Calculated properties

## MgGeP2 (I-42d), Cr on Ge's site
the study of a defect (r2SCAN, against HSE06's band edges) results
ΔE$_f$ of the defect at midgap under optimal growth conditions for its formation: 1.55 eV

## Mg$_2$TeSe (R3m), Tl$_{Mg}$ center
the study of a defect (r2SCAN+rVV10, against HSE06's band edges, with one trapped carrier's self-interaction removed) results
ΔE$_f$ of the defect at midgap under optimal growth conditions for its formation: 0.86 eV

## tritin tetroxide (Sn$_3$O$_4$) (P2$_1$/c), Ti$_{Sn}$ center
the study of a defect (r2SCAN+rVV10, against HSE06's band edges) results
ΔE$_f$ of the defect at midgap under optimal growth conditions for its formation: 0.27 eV

## InAlP2 (P-4m2), Mg on In's site
the study of a defect (r2SCAN, against HSE06's band edges) results
ΔE$_f$ of the defect at midgap under optimal growth conditions for its formation: 0.31 eV

## ZrMg$_2$O$_4$ (C2/m), Al$_{i}$ center
the study of a defect (r2SCAN, against HSE06's band edges) results
ΔE$_f$ of the defect at midgap under optimal growth conditions for its formation: -1.33 eV
energy to form the interstitial from its elemental reservoir at a mid-gap Fermi level: -1.88 eV

## ZnHg$_2$Se$_3$ (Cc), Cu$_{i}$ center
the study of a defect (r2SCAN+rVV10, against HSE06's band edges) results
ΔE$_f$ of the defect at midgap under optimal growth conditions for its formation: 0.30 eV
energy to form the interstitial from its elemental reservoir at a mid-gap Fermi level: 0.30 eV

## wurtzite gallium(III) nitride, O$_{i}$ center
the study of a defect (r2SCAN, against HSE06's band edges) results
ΔE$_f$ of the defect at midgap under optimal growth conditions for its formation: 5.13 eV
energy to form the interstitial from its elemental reservoir at a mid-gap Fermi level: 1.84 eV

## bismuth tantalate (BiTaO$_4$) (P$\bar{1}$), Ag$_{i}$ center
the study of a defect (r2SCAN, against HSE06's band edges) results
ΔE$_f$ of the defect at midgap under optimal growth conditions for its formation: 2.35 eV
energy to form the interstitial from its elemental reservoir at a mid-gap Fermi level: 2.35 eV